| crystal | space group | case | method | remark | result |
|---|---|---|---|---|---|
| VNi₁₄Ge | P4/mmm | neutral Ni-site vacancy (v_Ni) (site 1 of 5), periodic cell with 32 atoms | r2SCAN | doubtful | average outward displacement of the defect's nearest neighbors -0.035 angstrom; greatest distance moved by any host atom 0.046 angstrom |
| Co2NiAgAl4 | Cmmm | neutral Ag-on-Al antisite, 32-atom cell | r2SCAN | doubtful: the result may have an error that comes from the set-up or the analysis | average outward displacement of the defect's nearest neighbors 0.058 angstrom |
| Sc₅Co₂Au | Fmmm | neutral Co-on-Au antisite defect (CoAu), periodic cell with 32 atoms | r2SCAN | - | average outward displacement of the defect's nearest neighbors -0.078 angstrom; greatest distance moved by any host atom 0.153 angstrom |
| Rh₄PdAl₅ | P4/mmm | neutral Rh-site vacancy (VRh) (site 1 of 2), periodic cell with 40 atoms | r2SCAN | - | average outward displacement of the defect's nearest neighbors -0.072 angstrom; greatest distance moved by any host atom 0.074 angstrom |
| SnSi₁₀C | Pm | neutral Si-on-Sn antisite defect (SiSn), periodic cell with 72 atoms | r2SCAN | - | average outward displacement of the defect's nearest neighbors -0.203 angstrom; greatest distance moved by any host atom 0.213 angstrom |
| In₅Te₆ | C2/m | neutral Te-site vacancy (VTe) (site 2 of 2), periodic cell with 33 atoms | r2SCAN | - | average outward displacement of the defect's nearest neighbors -0.085 angstrom; greatest distance moved by any host atom 1.384 angstrom |
| Hf₂TaS₅Te | P3m1 | neutral Hf-on-Ta antisite defect (HfTa), periodic cell with 36 atoms | r²SCAN+D3(BJ) | - | average outward displacement of the defect's nearest neighbors 0.046 angstrom; greatest distance moved by any host atom 0.048 angstrom |
| YCu6O8 | Fm-3m | neutral O vacancy, 60-atom cell | r2SCAN | - | average outward displacement of the defect's nearest neighbors -0.003 angstrom; greatest distance moved by any host atom 0.107 angstrom |
| Ge₃SSeTe | P1 | neutral Te-on-Se antisite defect (TeSe) (3-fold site), periodic cell with 36 atoms | r2SCAN | - | average outward displacement of the defect's nearest neighbors 0.102 angstrom; greatest distance moved by any host atom 0.118 angstrom |
| CdZn₅O₆ | Cm | neutral Zn-site vacancy (VZn) (site 2 of 5), periodic cell with 24 atoms | r2SCAN | - | average outward displacement of the defect's nearest neighbors 0.208 angstrom; greatest distance moved by any host atom 0.236 angstrom |
| Al₅NAs₄ | Cm | neutral As-on-Al antisite defect (AsAl) (site 2 of 5), periodic cell with 50 atoms | r2SCAN | - | average outward displacement of the defect's nearest neighbors 0.120 angstrom; greatest distance moved by any host atom 0.206 angstrom |
| WMnPd₁₄ | P4/mmm | neutral Mn-on-Pd antisite defect (MnPd) (site 1 of 5), periodic cell with 32 atoms | r2SCAN | - | average outward displacement of the defect's nearest neighbors -0.015 angstrom; greatest distance moved by any host atom 0.018 angstrom |
| SrTaNO₂ | Pm | neutral Ta-site vacancy (VTa) (next to 3 N and 3 O), periodic cell with 30 atoms | r2SCAN | - | average outward displacement of the defect's nearest neighbors 0.139 angstrom; greatest distance moved by any host atom 2.534 angstrom |
| AgCuAl₆ | Fm-3m | neutral Al-site vacancy (VAl), periodic cell with 32 atoms | r2SCAN | - | average outward displacement of the defect's nearest neighbors -0.038 angstrom; greatest distance moved by any host atom 0.135 angstrom |
| W₂Mo₄C₅Si | P3m1 | neutral Si-on-Mo antisite defect (SiMo) (site 2 of 4), periodic cell with 48 atoms | r2SCAN | - | average outward displacement of the defect's nearest neighbors 0.021 angstrom; greatest distance moved by any host atom 0.067 angstrom |
| YScN2 | Pmmm | neutral Sc vacancy (site 2 of 2), 24-atom cell | r2SCAN | - | average outward displacement of the defect's nearest neighbors 0.149 angstrom; greatest distance moved by any host atom 0.171 angstrom |
| CdHgTe₂ | Pm | neutral Hg-site vacancy (VHg) (site 2 of 3), periodic cell with 24 atoms | r2SCAN | - | average outward displacement of the defect's nearest neighbors -0.218 angstrom; greatest distance moved by any host atom 0.251 angstrom |
| La₈IrPt₅ | I-4 | neutral La-site vacancy (VLa) (next to 3 Pt), periodic cell with 28 atoms | r2SCAN | - | average outward displacement of the defect's nearest neighbors 0.281 angstrom; greatest distance moved by any host atom 0.568 angstrom |
| HfZr2Pt4Sb4 | I-42m | neutral Sb vacancy (4-fold site), 33-atom cell | r2SCAN | - | average outward displacement of the defect's nearest neighbors 0.062 angstrom; greatest distance moved by any host atom 0.111 angstrom |
| K₂B₂S₇ | P-1 | neutral K-site vacancy (VK), periodic cell with 44 atoms | r2SCAN | - | average outward displacement of the defect's nearest neighbors -0.010 angstrom; greatest distance moved by any host atom 0.096 angstrom |
| Ga₆AlP₅As₂ | Cm | neutral P-site vacancy (VP) (site 5 of 5), periodic cell with 42 atoms | HSE06 | - | average outward displacement of the defect's nearest neighbors -0.181 angstrom; greatest distance moved by any host atom 0.400 angstrom |
| Co₃Pd₂CuSe₈ | R3m | neutral Cu-on-Pd antisite defect (CuPd) (4-fold site), periodic cell with 28 atoms | PBEsol | - | average outward displacement of the defect's nearest neighbors -0.043 angstrom; greatest distance moved by any host atom 0.049 angstrom |
| In₄GaAs₃Sb₂ | Cm | neutral In-site vacancy (VIn) (site 2 of 4), periodic cell with 30 atoms | r2SCAN | - | average outward displacement of the defect's nearest neighbors -0.310 angstrom; greatest distance moved by any host atom 0.548 angstrom |
| Sc₂In₃GaN₆ | C2/m | neutral Ga-on-In antisite defect (GaIn) (site 1 of 2), periodic cell with 36 atoms | r2SCAN | - | average outward displacement of the defect's nearest neighbors -0.094 angstrom; greatest distance moved by any host atom 0.240 angstrom |
| Mo₄C₃Si | Pmm2 | neutral Si-on-C antisite defect (SiC) (site 3 of 3), periodic cell with 32 atoms | r2SCAN | - | average outward displacement of the defect's nearest neighbors 0.140 angstrom; greatest distance moved by any host atom 0.171 angstrom |
| Ga₃AlAs₄ | Pmm2 | neutral Al-on-As antisite defect (AlAs) (next to 2 Al and 2 Ga), periodic cell with 32 atoms | PBEsol | - | average outward displacement of the defect's nearest neighbors 0.052 angstrom; greatest distance moved by any host atom 0.115 angstrom |
| InSb₅Te₉ | P3m1 | neutral In-on-Sb antisite defect (InSb) (site 3 of 5), periodic cell with 45 atoms | r²SCAN+rVV10 | - | average outward displacement of the defect's nearest neighbors -0.050 angstrom; greatest distance moved by any host atom 0.059 angstrom |
| Ga6AlAs7 | Imm2 | neutral Ga-on-As antisite (site 3 of 4), 28-atom cell | r2SCAN | - | average outward displacement of the defect's nearest neighbors 0.007 angstrom; greatest distance moved by any host atom 0.074 angstrom |
| Pd₁₃Sn₂ | P-1 | neutral Sn-site vacancy (VSn), periodic cell with 30 atoms | r2SCAN | - | average outward displacement of the defect's nearest neighbors -0.042 angstrom; greatest distance moved by any host atom 0.056 angstrom |
| TaIrCoAl | P4mm | neutral Co-on-Ta antisite defect (CoTa), periodic cell with 32 atoms | r2SCAN | - | average outward displacement of the defect's nearest neighbors -0.069 angstrom; greatest distance moved by any host atom 0.182 angstrom |
| ZnMoN₂ | P6₃mc | neutral Mo-site vacancy (VMo), periodic cell with 32 atoms | r2SCAN | - | average outward displacement of the defect's nearest neighbors 0.098 angstrom; greatest distance moved by any host atom 0.446 angstrom |
| InGaBP₃ | Cm | neutral In-site vacancy (VIn), periodic cell with 36 atoms | r2SCAN | - | average outward displacement of the defect's nearest neighbors -0.276 angstrom; greatest distance moved by any host atom 0.546 angstrom |